Simulation summary

When PtVO₄ (I4₁md, tetragonal) is calculated with HSE06, the calculated smallest direct band-gap energy E_g,dir is 2.37 eV. We ran HSE06 on CuScHf₂N₄ (P-3m1, trigonal) and found that its calculated smallest direct band-gap energy E_g,dir is 2.23 eV and its calculated fundamental gap including spin–orbit effects is 1.88 eV. We ran HSE06 on CuBeP (P4/nmm) and found that its calculated smallest direct band-gap energy E_g,dir is 1.62 eV. When Ca₃UO₄(CO₃)₂ (P2₁/c, monoclinic) is calculated with HSE06, the calculated smallest direct band-gap energy E_g,dir is 3.91 eV, the density is 4.57 g/cm3 and the decomposition energy (negative if stable) is 26 meV per atom. When AlGe₂AsO₈ (Immm, orthorhombic) is calculated with r2SCAN+rVV10, the calculated smallest direct band-gap energy E_g,dir is 2.05 eV. When LiSr₃NH₄ (I4/mcm, tetragonal) is calculated with r2SCAN, the calculated smallest direct band-gap energy E_g,dir is 0.70 eV. We ran HSE06 on CsAl₃Sb₂Te₂ (C2/c, monoclinic) and found that its calculated smallest direct band-gap energy E_g,dir is 1.95 eV and its calculated fundamental gap including spin–orbit effects is 1.75 eV. We ran r2SCAN+rVV10 on CsScZr₂N₄ (P6₃/mmc, hexagonal) and found that its calculated smallest direct band-gap energy E_g,dir is 2.03 eV. We ran HSE06 on CaTa₂O₄ (Pbcm, orthorhombic) and found that its calculated smallest direct band-gap energy E_g,dir is 2.49 eV, its calculated fundamental gap including spin–orbit effects is 2.10 eV, its density is 8.87 g/cm3 and its decomposition energy (negative if stable) is 25 meV per atom. We ran r2SCAN on ThAl4C4 (P4/n) and found that its calculated smallest direct band-gap energy E_g,dir is 0.53 eV. We ran HSE06 on KPt₂Te₃ (R-3m, rhombohedral) and found that its calculated smallest direct band-gap energy E_g,dir is 0.85 eV and its calculated fundamental gap including spin–orbit effects is 0.69 eV. When La₂BeO₄ (Pnma, orthorhombic) is calculated with HSE06, the calculated smallest direct band-gap energy E_g,dir is 4.40 eV and the density is 5.58 g/cm3.